Computed values

Ni3In2Bi2 in C2/m was studied in r2SCAN+SOC, where its electronic DOS in a window of about ±0.2 eV centered on the Fermi energy equals 0.515 states/eV per atom.